{"compound": "low-density amorphous structure of InGaZnO₄ at 5.53 grams per cubic centimetre", "system": "O atom (bonded to 1 In, 1 Ga and 1 Zn; 3.94 Å from the defect) at interstitial H (charge -1; as H on metal; nearest metals Ga at 1.6 Å, In at 2.5 Å, In at 2.5 Å, Zn at 2.6 Å and Ga at 2.6 Å)", "method": "LAK on r2SCAN geometries", "remark": "such values missed their lab check; a learned potential made the glass; usually not the lowest form at this charge", "NQCC C_Q for ¹⁷O [MHz]": 5.38}